triclinic Ag1 Br1 I5 Na2 Y1 (space group P1, No. 1) by r2SCANh (remark: doubtful: it includes the strain energy of another functional's geometry) => ΔE_mix vs. R3 Na2YAgI6 and R3 Na2YAgBr6 -4.733 meV per atom